DFT results

* Tl4MoO5 (P21), species: CO2 O2: r2SCAN meta-GGA exothermicity of the CO2 uptake reaction 1.48 eV per molecule, first-step gravimetric CO2 capacity 4.4 %, exothermicity of the O2 uptake reaction 2.22 eV per molecule, first-step gravimetric O2 capacity 0.8 %
* SmRuSi (P4/nmm): DFT (PBE) bulk modulus B 91 GPa
* FrRbHfF6 (Cm): r2SCAN meta-GGA volume per atom 22.7 Å³/atom
* NiRhZnAl (R3m): r2SCAN meta-GGA E_form -0.66 eV atom⁻¹